We ran HSE06 on the B–F complex (B_Si–F_C) in 4H-silicon carbide (4H polytype, charge +1, spin 1/2, on the hexagonal site of Si and the quasi-cubic site of C, about C1 symmetry, nucleus: B with 3 C at 1.63 to 1.64 Å, part of the defect, 3.68 Å from the atom with the most spin) (remark: this charge is never the stable one; in a test radical the isotropic part was over 25% off the all-electron value) and found that its isotropic ¹¹B hyperfine coupling a is 5.43 MHz and its axial ¹¹B hyperfine coupling b (A∥ = a + 2b) is 2.98 MHz. We ran DD-PBE0 on HSE06 geometries on the B–vacancy complex (B_N–V_N) in h-boron nitride (space group P63/mmc, no. 194) (at the measured lattice, charge 0, spin 1/2, about Cs symmetry, nucleus: B with 2 N at 1.39 to 1.40 Å, 2.71 Å from the atom with the most spin) and found that its isotropic ¹¹B hyperfine coupling a is -7.16 MHz, its axial ¹¹B hyperfine coupling b (A∥ = a + 2b) is 0.62 MHz, its quadrupole coupling eQVzz/h of ¹¹B is -4.57 MHz and its net spin on the atom (in its Voronoi cell) is 0.001 electrons.